Calculated properties

monoclinic Cu2MgSiTe3S (Cm, #8), carriers: electrons by PBEsol, with HSE06's band energies → electron mobility μe along the most favorable axis, from full electron–phonon matrix elements 390 cm²/(V s), weighted electron mobility μ(m*_DOS/me)^(3/2) 110 cm²/(V s), electron momentum relaxation time 68 fs, abs(S) at ne = 10¹⁸ cm⁻³ (same model) 350 uV/K, percentage of n-type resistivity due to acoustic-phonon scattering, rounded to the nearest 5% 5 %, electron density-of-states effective mass (HSE06) 0.46 mₑ